Calculated properties

r²SCAN0+D4 gives In5BN6 (space group Cm) a computed maximum bandgap in the neighbourhood of the Fermi energy of 1.530 eV and a computed highest occupied to lowest unoccupied eigenvalue gap of 1.530 eV. PBE0 predicts that GeSi5N8 (space group I-4) has a computed maximum bandgap in the neighbourhood of the Fermi energy of 5.836 eV and a computed highest occupied to lowest unoccupied eigenvalue gap of 5.836 eV. DFT-PBE predicts that the neutral V_Al defect in Al2SbAs (space group P-4m2) (32-atom cell) has a computed maximum bandgap in the neighbourhood of the Fermi energy of 0.369 eV and a computed highest occupied to lowest unoccupied eigenvalue gap of 0.000 eV. revTPSS gives the Br_Se defect (site 1 of 2) in orthorhombic LiGaSe2 (1 in 16) a computed maximum bandgap in the neighbourhood of the Fermi energy of 1.755 eV and a computed highest occupied to lowest unoccupied eigenvalue gap of 0.223 eV. Experiment gives undoped LiGaSe2 (Pna21) a band gap of 3.34 eV (single crystal, 298 K). WC predicts that the neutral V_O defect (next to 1 O, 1 Pb and 2 Ti) in PbTi3O8 (space group Cmmm) (24-atom cell) has a computed maximum bandgap in the neighbourhood of the Fermi energy of 1.304 eV and a computed highest occupied to lowest unoccupied eigenvalue gap of 1.304 eV. DFT (r2SCAN) gives the Te_As defect (site 2 of 2) in Al2PAs (space group Cm) (1 in 12) a computed maximum bandgap in the neighbourhood of the Fermi energy of 1.794 eV and a computed highest occupied to lowest unoccupied eigenvalue gap of 0.000 eV. GFN1-xTB (tight binding) predicts that SnSi9 (space group I-4m2) has a computed maximum bandgap in the neighbourhood of the Fermi energy of 0.379 eV and a computed highest occupied to lowest unoccupied eigenvalue gap of 0.379 eV. HSE06+D3(BJ) predicts that Ag2ClBr (space group R-3m) (under -1.5% of biaxial strain in the (0001) plane ({111} on the underlying cubic axes)) has a computed maximum bandgap in the neighbourhood of the Fermi energy of 2.162 eV and a computed highest occupied to lowest unoccupied eigenvalue gap of 2.162 eV. HSE06+D3(BJ) gives Sc3AlN4 (space group C2/m) a computed maximum bandgap in the neighbourhood of the Fermi energy of 1.334 eV and a computed highest occupied to lowest unoccupied eigenvalue gap of 1.334 eV. DFT-PBE gives the neutral Si_Ge defect (site 3 of 8) in Ge2Si (space group P3m1) (36-atom cell) a computed maximum bandgap in the neighbourhood of the Fermi energy of 0.468 eV and a computed highest occupied to lowest unoccupied eigenvalue gap of 0.468 eV. PBE0 predicts that SiGe (space group P1) has a computed maximum bandgap in the neighbourhood of the Fermi energy of 1.917 eV and a computed highest occupied to lowest unoccupied eigenvalue gap of 1.917 eV. In the lab, Si0.5Ge0.5 (alloy, amorphous) shows an optical gap of 1.45 eV (film, hydrogenated a-Si,Ge:H, about 50 at.% Ge, glow discharge, Tauc plot). DFT-PBEsol gives the Ge_P defect in KH2PO3Te (space group Cm) (1 in 4) a computed maximum bandgap in the neighbourhood of the Fermi energy of 2.641 eV and a computed highest occupied to lowest unoccupied eigenvalue gap of 0.000 eV.